Simulation summary

crystal, case, theory, remark, C_Q (e²qQ/h) of ¹¹⁵In [MHz]
a-InGaZnO₄ cooled at a rate of 3 × 10¹² K/s, "In atom (bonded to 5 O; 3.90 Å from the defect) at an O vacancy holding one H (charge +1; as H on metal; the missing O was bonded to 1 In, 1 Ga and 1 Zn; nearest metals In at 1.7 Å, Ga at 2.1 Å, Zn at 2.2 Å, Zn at 2.8 Å and Ga at 3.0 Å)", LAK on r2SCAN geometries, "such values missed their lab check, which had only other elements; a learned potential made the glass", 375